Calculated properties

RPBE predicts that a single bismuth adatom on the bare NiSi(010) surface indexed in the Pnma setting with b as the smallest lattice parameter (remark: the same calculation in r2SCAN+rVV10 missed its lab check on barriers; the thin slab distorts; the surface is metastable, as it has a lower form) has an E_d (hopping, second easiest direction) of 0.636 eV.